We ran HSE06 on Bi_{Mn} in K2MnH6 in Fm-3m (1 in every 4 substituted) and found that its calculated widest gap near the Fermi level is 1.452 eV, its calculated gap between filled and empty levels is 0.554 eV and its largest spin moment on one atom is 2.671 μB.
When tetragonal Pd<sub>2</sub>CuAl in I4/mmm is calculated with LDA (VWN), the density of states within about 0.4 eV of the Fermi level is 0.254 states/eV per atom.
When a two-dimensional (2D) nanosheet of orthorhombic SnGeTe<sub>2</sub> in Pmc2<sub>1</sub> (3 layers thick) is calculated with HSE06 (remark: doubtful), the ionization energy is 3.82 eV.
We ran r2SCAN on Hf-site Zr (Zr<sub>Hf</sub>) in tetragonal HfTi<sub>4</sub>NbN<sub>6</sub> in P4mm (1-in-4 replacement) and found that its density of states within about 0.4 eV of the Fermi level is 0.407 states/eV per atom.
When hexagonal BaSrRu<sub>2</sub>O<sub>6</sub> in P6<sub>3</sub>/mmc is calculated with SevenNet-l3i5 (machine-learned potential), the shear modulus (Hill average) is 46.57 GPa, the Young's modulus (Hill average) is 123.7 GPa, the elastic constant C11 is 183.2 GPa, the elastic constant C12 is 88.15 GPa, the elastic constant C13 is 82.24 GPa and the elastic constant C33 is 212.0 GPa.
When the (10-11) surface of Y2Pt6P in R-3m (14.0 Å film) is calculated with r2SCAN, the mean distance to the nearest neighbour is 2.483 Å, the distance between the film's outermost nuclei is 11.92 Å and the shortest distance between two atoms is 2.306 Å.
When monoclinic In<sub>5</sub>P<sub>2</sub>As<sub>3</sub> in C2 is calculated with PBEsol, the elastic Debye temperature is 256.0 K.
We ran r2SCAN on a neutral Ti vacancy (V<sub>Ti</sub>) (10-fold site) in orthorhombic Ti<sub>3</sub>Ir<sub>2</sub>Si<sub>3</sub> in Cmcm (48 atoms per supercell, pure elements as reference) and found that its formation energy is 3.20 eV.